Calculated properties

## alpha-Ga2O3 in R-3c, interstitial Zn, charge +2, no free-carrier scattering, 1e20 defects/cm³
HSE06 (partly with r²SCAN force constants) + T-matrix and Boltzmann transport results
remark: the same calculation in r2SCAN missed its lab check on dopants that give free carriers; the defect's scattering is probably a little low
mean phonon-defect scattering rate (1.5 THz): 5.8 ns⁻¹
mean phonon-defect scattering rate (2 THz): 21 ns⁻¹
mean phonon-defect scattering rate (3 THz): 200 ns⁻¹
mean phonon-defect scattering rate (4 THz): 140 ns⁻¹
mean phonon-defect scattering rate (6 THz): 120 ns⁻¹
mean phonon-defect scattering rate (8 THz): 180 ns⁻¹